First-principles data

compound  space group  system  method  cleaving energy [J/m2]
InSbGeTe4  R3m  sheet, 1 layer  r²SCAN+rVV10  0.33
CaZnAsCl  R-3m  2D form, 1L nanosheet  PET-OMAD-S+D3(BJ) (machine-learned potential)  0.39
Bi2Sb4S4Te5  Cm  2D form, 2-layer stack  rVV10  0.40
HfSn2PtSe8  Cm  sheet, 2 layers  rev-vdW-DF2  0.34
ordered Sn0.5Ge0.5Bi2Te4  Cm  2D form, 2-layer stack  r²SCAN+D3(BJ)  0.36
Ag2HfCl6  P-31m  2D form, 1L nanosheet  HSE06+D3  0.14
ZrTeHI  R3m  sheet, 2 layers  LDA  0.29
SnSSe  C2/m  2D form, 2-layer stack  rVV10  0.38